Computed values

S at the asymmetric 31° grain boundary (-5 -3 4)/(-3 2 1) in θ-CuAl2, lowest arrangement found, 3.63 solute atoms per nm²
functional: DFT-r2SCAN
remark: not checked against measurements; the solute changed the boundary's structure; a lower structure may exist
segregation energy from its most stable site in bulk CuAl2 (negative if bound) (mean per solute atom): -1.27 eV